According to DFT (LDA), CuAgB₂S₄ (No. 82) has a lowest ω_opt(Γ) (< 0 if imaginary) of 69.83 cm-1.

At the DFT-r2SCAN level, AuGeAs2 (C2/m) (+2% biaxial strain in the (100) plane) shows a lowest ω_opt(Γ) (< 0 if imaginary) of 42.49 cm-1.

At the DFT-HSE06 level, NaLi₃B₂F₁₀ (No. 12) ((001)-plane biaxial strain: +0.5%) shows a lowest ω_opt(Γ) (< 0 if imaginary) of -87.88 cm-1.

At the SOGGA11 level, W2GeP (P4mm) shows a lowest ω_opt(Γ) (< 0 if imaginary) of 117.4 cm-1.

According to DFT-HSE06, Cr3Si-type Nb₃Rh ((001)-plane biaxial strain: -0.75%) has a lowest ω_opt(Γ) (< 0 if imaginary) of 109.3 cm-1.

At the SOGGA11 level, MgTiPtCu (No. 216) shows a lowest ω_opt(Γ) (< 0 if imaginary) of 86.40 cm-1.

At the DFT-PBEsol level, Ce₂N₂S (No. 164) (cell parameters taken from Ce₂N₂Se) shows a lowest ω_opt(Γ) (< 0 if imaginary) of 111.9 cm-1.

According to HSE06+D3, C3BrN (P21/m) has a lowest ω_opt(Γ) (< 0 if imaginary) of 25.72 cm-1.

According to PET-OMAD-S (machine-learned potential), NiBi2 (C2/m) has a lowest ω_opt(Γ) (< 0 if imaginary) of 54.51 cm-1.

According to DFT-PBEsol, K₂NbBiO₆ (No. 225) has a lowest ω_opt(Γ) (< 0 if imaginary) of 83.36 cm-1, a κ_l,avg (300 K) of 7.480 W/mK and an orientation-averaged phonon thermal conductivity at room temperature for isotopically pure material of 7.499 W/mK.

According to SevenNet-l3i5+D3(BJ) (machine-learned potential), BiAlSb₂S₆ (No. 160) has a lowest ω_opt(Γ) (< 0 if imaginary) of 27.99 cm-1.

At the HSE12 level, HfNb4 (R-3m) (on the lattice of TiNb4) shows a lowest ω_opt(Γ) (< 0 if imaginary) of 101.3 cm-1.

At the DFT (LDA) level, Ni₂AuGa (No. 225) shows a lowest ω_opt(Γ) (< 0 if imaginary) of 155.9 cm-1.

At the MACE-MPA-0 (machine-learned potential) level, Zr₃IrNi₂Zn₃ (No. 189) shows a lowest ω_opt(Γ) (< 0 if imaginary) of 92.66 cm-1.

At the PET-OMat-S (machine-learned potential) level, Zn6S5Te (Cm) (+2% uniaxial strain along [010], other dimensions held) shows a lowest ω_opt(Γ) (< 0 if imaginary) of 45.42 cm-1.

According to PET-MAD-S 1.6 (machine-learned potential), Cu₂SnO₃ (No. 44) has a lowest ω_opt(Γ) (< 0 if imaginary) of -37.48 cm-1.

According to DFT-PBEsol, LiZrAsO5 (C2/c) has a lowest ω_opt(Γ) (< 0 if imaginary) of -130.9 cm-1, an average ε_∞ of 3.612 and a directionally averaged long-wavelength refractive index of 1.901.

According to HSE03, YC (No. 166) (cell parameters taken from YB) has a lowest ω_opt(Γ) (< 0 if imaginary) of -452.5 cm-1.

According to DFT-r2SCAN, Mo₂CuRuNi₂Ga₂ (No. 21) has a lowest ω_opt(Γ) (< 0 if imaginary) of 64.67 cm-1.

According to DFT-HSE06, NiIr₇ (No. 225) has a lowest ω_opt(Γ) (< 0 if imaginary) of 97.21 cm-1.

According to PET-MAD-S 1.6 (machine-learned potential), Ag3BiS4 (I-42m) has a lowest ω_opt(Γ) (< 0 if imaginary) of 21.03 cm-1.

According to PET-OMat-S (machine-learned potential), TlBiS₂ (No. 160) (cell parameters taken from TlBiSe₂) has a lowest ω_opt(Γ) (< 0 if imaginary) of 28.66 cm-1.

According to DFT-PBEsol, AlB₂N₃ (No. 186) (at 4 GPa) has a lowest ω_opt(Γ) (< 0 if imaginary) of 117.7 cm-1, a κ_l,avg (300 K) of 119.5 W/mK, a κ_lat ⊥ c at room temperature of 142.7 W/mK, a lattice thermal conductivity in the c direction at room temperature of 73.26 W/mK and an orientation-averaged phonon thermal conductivity at room temperature for isotopically pure material of 127.4 W/mK.

At the DFT-PBEsol level, Li₂Hg₂TeSe (No. 12) shows a lowest ω_opt(Γ) (< 0 if imaginary) of 11.75 cm-1.

According to DFT-r2SCAN, ZrHfNiSi₃ (No. 38) has a lowest ω_opt(Γ) (< 0 if imaginary) of 112.6 cm-1.

At the optB88-vdW level, NbV₂ (No. 227) shows a lowest ω_opt(Γ) (< 0 if imaginary) of 168.1 cm-1.

At the DFT-HSE06 level, In₄As₃Bi (No. 215) shows a lowest ω_opt(Γ) (< 0 if imaginary) of 42.69 cm-1.

According to DFT-PBEsol, Mn₃Ge (No. 139) ((100)-plane biaxial strain: +1%, cell clamped out of plane) (remark: not the ground state) has a lowest ω_opt(Γ) (< 0 if imaginary) of 208.2 cm-1.

At the r²SCAN+D3(BJ) level, rhombohedral MoS₂ (uniaxial strain ∥ [112̄0]: -1.5%) shows a lowest ω_opt(Γ) (< 0 if imaginary) of 289.6 cm-1.

At the DFT-PBEsol level, Cd₄SSe₃ (No. 160) ((0001)-plane biaxial strain: -2%) shows a lowest ω_opt(Γ) (< 0 if imaginary) of 26.34 cm-1.

According to PET-MAD-S 1.6+D3(BJ) (machine-learned potential), MgCd₂HgTe₄ (No. 156) has a lowest ω_opt(Γ) (< 0 if imaginary) of 21.42 cm-1, a κ_l,avg (300 K) of 2.114 W/mK, a κ_lat ⊥ c at room temperature of 2.333 W/mK, a lattice thermal conductivity in the c direction at room temperature of 1.675 W/mK and an orientation-averaged phonon thermal conductivity at room temperature for isotopically pure material of 2.144 W/mK.

According to Stillinger-Weber (force field), Cd₂Zn₃S₂Te₃ (No. 160) (at 1.5 GPa) has a lowest ω_opt(Γ) (< 0 if imaginary) of 36.25 cm-1.